Simulation summary

compound, symmetry, functional, result
La4Sb2AsSe, "P2/m, No. 10", r2SCAN+rVV10, product of resistivity and electron mean free path along the least favourable axis 33.6 ×10⁻¹⁶ Ω m²
PuAu2Si2, I4/mmm, r2SCAN, product of resistivity and electron mean free path along the least favourable axis 23.8 ×10⁻¹⁶ Ω m²
Zn3CrTi4, "P4/mmm, No. 123", r2SCAN, product of resistivity and electron mean free path along the least favourable axis 231 ×10⁻¹⁶ Ω m²
Zn4Au4Zr3, "Immm, No. 71", r2SCAN, product of resistivity and electron mean free path along the least favourable axis 59.3 ×10⁻¹⁶ Ω m²
Fe4Ti2HfAs4, "Pm, No. 6", r2SCAN, product of resistivity and electron mean free path along the least favourable axis 85.9 ×10⁻¹⁶ Ω m²
ZrHf2Si2, "P4/mbm, No. 127", r2SCAN, product of resistivity and electron mean free path along the least favourable axis 15.6 ×10⁻¹⁶ Ω m²
Au2NiBa8, "C2/m, No. 12", r2SCAN, product of resistivity and electron mean free path along the least favourable axis 59.1 ×10⁻¹⁶ Ω m²; charge-current spin polarization Pj -12 %
Ca2MgNiGa6, P-3m1, r2SCAN, product of resistivity and electron mean free path along the least favourable axis 19.5 ×10⁻¹⁶ Ω m²
In2Au6Ti, "C2/m, No. 12", r2SCAN, product of resistivity and electron mean free path along the least favourable axis 18.9 ×10⁻¹⁶ Ω m²
MgIn12Sn3, P4/mmm, r2SCAN, product of resistivity and electron mean free path along the least favourable axis 13.3 ×10⁻¹⁶ Ω m²
Y6C2NTe3, "C2/m, No. 12", r2SCAN, product of resistivity and electron mean free path along the least favourable axis 71.7 ×10⁻¹⁶ Ω m²
Y2LaSe3, "Immm, No. 71", r2SCAN+rVV10, product of resistivity and electron mean free path along the least favourable axis 14.2 ×10⁻¹⁶ Ω m²
Sn2InIr, "Cmcm, No. 63", r2SCAN, product of resistivity and electron mean free path along the least favourable axis 34.8 ×10⁻¹⁶ Ω m²
AgPt9Zr2, "P4/mmm, No. 123", r2SCAN, product of resistivity and electron mean free path along the least favourable axis 15.9 ×10⁻¹⁶ Ω m²
GaZrY2N, "P4/mmm, No. 123", r2SCAN, product of resistivity and electron mean free path along the least favourable axis 21.5 ×10⁻¹⁶ Ω m²
Al3Mo2V4C3, "C2/c, No. 15", r2SCAN, product of resistivity and electron mean free path along the least favourable axis 28.0 ×10⁻¹⁶ Ω m²
TiIrTe4, P2/m, r2SCAN+rVV10, product of resistivity and electron mean free path along the least favourable axis 92.7 ×10⁻¹⁶ Ω m²
Sr6PdAu5, Cmmm, r2SCAN, product of resistivity and electron mean free path along the least favourable axis 13.1 ×10⁻¹⁶ Ω m²
Sn5Ni3La2, "Ibam, No. 72", r2SCAN, product of resistivity and electron mean free path along the least favourable axis 41.3 ×10⁻¹⁶ Ω m²
GaAu2Mg7, "P3m1, No. 156", r2SCAN, product of resistivity and electron mean free path along the least favourable axis 17.5 ×10⁻¹⁶ Ω m²
Co2ZrHf3, "Pmc2_1, No. 26", r2SCAN, product of resistivity and electron mean free path along the least favourable axis 29.2 ×10⁻¹⁶ Ω m²
Zn8Ni4Hf, "I4/mmm, No. 139", r2SCAN, product of resistivity and electron mean free path along the least favourable axis 15.4 ×10⁻¹⁶ Ω m²
Sr2Au5Sn3, Ibam, r2SCAN, product of resistivity and electron mean free path along the least favourable axis 29.6 ×10⁻¹⁶ Ω m²
IrY4Ge8, "Pmm2, No. 25", r2SCAN, product of resistivity and electron mean free path along the least favourable axis 88.0 ×10⁻¹⁶ Ω m²